Formula & System & Method & Remark & Result \\
\hline
Si(100)-(2×1) surface with every surface dimer terminated by one H per atom & etch step (*Si)2(*SiH)SiH + H2O(g) → (*Si)2(*SiH)Si(OH) + H2(g) (H2O replacing H), 1.18 nm² cell & transition-state theory on r²SCAN+rVV10 & this method missed its lab check on barriers & lg(r/s⁻¹) per free surface site at 25 °C, starting from the gas at a pressure of 1 Torr -19.1; lg(r/s⁻¹) per free surface site at 250 °C, starting from the gas at a pressure of 1 Torr -9.7; lg(r/s⁻¹) per free surface site at 600 °C, starting from the gas at a pressure of 1 Torr -4.6; log10 of the rate constant (s⁻¹) from the adsorbed state at 25 °C -13.4; log10 of the rate constant (s⁻¹) from the adsorbed state at 250 °C -2.7 \\
α-cristobalite SiO$_2$(101) slab with 4.9 single Si–OH groups per square nanometer of surface & reaction O-AlBr2* + H → O-AlBr* + HBr (ligand's removal by a hydrogen atom; following O-H* + AlBr3 → O-AlBr2* + HBr; the grafted Al is bonded to one O and one OH of the surface), 1.63 nm² cell & transition-state theory on HSE06-D3(BJ)//r²SCAN+rVV10 & not checked against measurements; the products lie above the transition state & lg(r/s⁻¹) per vacant site for reaction from the gas phase at 100 °C and 1 Torr -5.2; lg(r/s⁻¹) per vacant site for reaction from the gas phase at 200 °C and 1 Torr -3.1; lg(r/s⁻¹) per vacant site for reaction from the gas phase at 300 °C and 1 Torr -1.7; lg(r/s⁻¹) per vacant site for reaction from the gas phase at 400 °C and 1 Torr -0.7 \\